monoclinic As3PTe6 (Pm, #6); r2SCAN+D3(BJ); frequency of the lowest Γ-point optical mode (negative values denote imaginary frequencies): 42.79 cm-1
tetragonal Rh2TiGe2 (I4/mmm, #139), +2% biaxial strain in the (001) plane; PBEsol; frequency of the lowest Γ-point optical mode (negative values denote imaginary frequencies): 62.84 cm-1
Ba3Ca2Bi2O2 (P-4m2), on the lattice of Sr3Ca2Bi2O2; MACE-MPA-0 (machine-learned potential); frequency of the lowest Γ-point optical mode (negative values denote imaginary frequencies): -142.2 cm-1
φ-AgIn2 (I4/mcm); HSE06; frequency of the lowest Γ-point optical mode (negative values denote imaginary frequencies): 52.22 cm-1
orthorhombic Ga4PAsSb2 (Pmm2, #25); PBEsol; frequency of the lowest Γ-point optical mode (negative values denote imaginary frequencies): 54.15 cm-1
Al6P5As (Pmm2); PET-OMAD-S (machine-learned potential); frequency of the lowest Γ-point optical mode (negative values denote imaginary frequencies): 75.99 cm-1; mean phonon thermal conductivity κph at a temperature of 300 K: 36.94 W m-1 K-1; isotopically pure lattice thermal conductivity κ_pure at 300 K, averaged over x, y and z: 36.94 W m-1 K-1
trigonal In2Zr3Lu (P-3m1, #164); PBEsol; frequency of the lowest Γ-point optical mode (negative values denote imaginary frequencies): 62.54 cm-1
trigonal Al2Pt2LaZn (P-3m1, #164); r²SCAN; frequency of the lowest Γ-point optical mode (negative values denote imaginary frequencies): 61.92 cm-1
hexagonal In2Ni3Ge (P6/mmm, #191); HSE06; frequency of the lowest Γ-point optical mode (negative values denote imaginary frequencies): 32.64 cm-1
cubic Pd3VSe4 (P-43m, #215), on the lattice of VNi3Se4; r²SCAN; frequency of the lowest Γ-point optical mode (negative values denote imaginary frequencies): 30.80 cm-1
tetragonal Al2InP2Sb (I-4m2, #119); PBEsol; frequency of the lowest Γ-point optical mode (negative values denote imaginary frequencies): 66.92 cm-1
monoclinic HgZn2CdSeTe3 (Cm, #8), +2% biaxial strain in the (001) plane; LDA; frequency of the lowest Γ-point optical mode (negative values denote imaginary frequencies): 29.84 cm-1
tetragonal Cd2RbCsP2 (P4mm, #99), -0.8% biaxial strain in the (001) plane; r²SCAN; frequency of the lowest Γ-point optical mode (negative values denote imaginary frequencies): 60.68 cm-1
Mg2Cd3Se5 (I-4m2); r²SCAN; frequency of the lowest Γ-point optical mode (negative values denote imaginary frequencies): 36.92 cm-1; average ε∞: 5.417; direction-averaged n(0): 2.327
tetragonal AlCuMg2Se4 (I-42m, #121); r²SCAN; frequency of the lowest Γ-point optical mode (negative values denote imaginary frequencies): 67.88 cm-1
tetragonal Au3Pt (P4/mmm, #123), on the lattice of NiAu3; HSE06; frequency of the lowest Γ-point optical mode (negative values denote imaginary frequencies): 97.31 cm-1
TiTaCu2 (Fm-3m); LDA; frequency of the lowest Γ-point optical mode (negative values denote imaginary frequencies): 132.0 cm-1
trigonal Bi2STeCl2 (P3m1, #156), +1% uniaxial strain along [0001]; LDA; frequency of the lowest Γ-point optical mode (negative values denote imaginary frequencies): 23.81 cm-1
Al4TiSnO10 (Amm2); PBEsol; frequency of the lowest Γ-point optical mode (negative values denote imaginary frequencies): 141.8 cm-1; average ε∞: 3.833; direction-averaged n(0): 1.958
ScTiFe4 (F-43m); PBEsol (remark: doubtful); frequency of the lowest Γ-point optical mode (negative values denote imaginary frequencies): 191.4 cm-1
tetragonal Al2InLi3S6 (I-4, #82); PET-MAD-S 1.6 (machine-learned potential); frequency of the lowest Γ-point optical mode (negative values denote imaginary frequencies): 61.81 cm-1
Y2ZnTiO6 (R-3); r2SCAN+D3(BJ)-ATM; frequency of the lowest Γ-point optical mode (negative values denote imaginary frequencies): -83.19 cm-1; average ε∞: 4.852; direction-averaged n(0): 2.203; birefringence Δn (ne − no): -0.044
trigonal Zn5MgO6 (P-3m1, #164); r²SCAN; frequency of the lowest Γ-point optical mode (negative values denote imaginary frequencies): 68.28 cm-1; average ε∞: 4.395; direction-averaged n(0): 2.096
orthorhombic Al2B3N4Sb (Imm2, #44); PET-OMAD-S (machine-learned potential); frequency of the lowest Γ-point optical mode (negative values denote imaginary frequencies): 56.64 cm-1
rhombohedral RhAlF6 (R-3, #148), +3% uniaxial strain along [1-100], other dimensions held; PBEsol; frequency of the lowest Γ-point optical mode (negative values denote imaginary frequencies): 142.2 cm-1; average ε∞: 2.934; direction-averaged n(0): 1.713
monoclinic GaInSbAs (Pm, #6); PBEsol; frequency of the lowest Γ-point optical mode (negative values denote imaginary frequencies): 30.79 cm-1
monoclinic ZrHfLa2N2O4 (C2, #5); PBEsol; frequency of the lowest Γ-point optical mode (negative values denote imaginary frequencies): 81.54 cm-1; average ε∞: 6.552; direction-averaged n(0): 2.560
trigonal Ca2SrSb2 (P-3m1, #164); PET-OMat-S+D3(BJ) (machine-learned potential); frequency of the lowest Γ-point optical mode (negative values denote imaginary frequencies): 75.42 cm-1; mean phonon thermal conductivity κph at a temperature of 300 K: 2.847 W m-1 K-1; basal-plane (⊥ c) lattice thermal conductivity at T = 300 K: 2.685 W m-1 K-1; c-axis lattice thermal conductivity at 300 K: 3.170 W m-1 K-1; isotopically pure lattice thermal conductivity κ_pure at 300 K, averaged over x, y and z: 2.862 W m-1 K-1
tetragonal SnNi6Nb (P4/mmm, #123); r²SCAN; frequency of the lowest Γ-point optical mode (negative values denote imaginary frequencies): 122.8 cm-1
hexagonal ZnBaGe (P6_3/mmc, #194); HSEsol; frequency of the lowest Γ-point optical mode (negative values denote imaginary frequencies): 67.44 cm-1
PtPdNi4 (F-43m); HSE06 (remark: doubtful: the run may have ended in a false, metastable or unconverged electronic or spin state); frequency of the lowest Γ-point optical mode (negative values denote imaginary frequencies): 106.8 cm-1
rhombohedral VLa2CaO6 (R-3, #148); r²SCAN; frequency of the lowest Γ-point optical mode (negative values denote imaginary frequencies): 65.96 cm-1